Calculated properties

crystal & space group & case & functional & remark & electron band mass [m_0] \\
\hline
AuCaBaO2Cl & P2/m & - & r²SCAN+D3(BJ) & - & 0.63 \\
CsGaSe2 & C2/c & - & vdW-DF3-opt2 & - & 0.26 \\
InAlO3 & C2/m & - & PBEsol & - & 0.29 \\
SnGeSe2 & P21/c & sheet, 2 layers & r2SCAN & - & 0.26 \\
Ca3Ba3As4P2 & R32 & - & HSE12 & - & 0.24 \\
ZnYPS & R-3m & nanosheet, 1-layer-thick film & HSE06+D3 & - & 0.28 \\
Sc2Se3 & R-3c & - & r2SCAN & - & 1.08 \\
Bi2MnMgS4Br2 & C2/m & - & HISS & not the ground state & 0.42 \\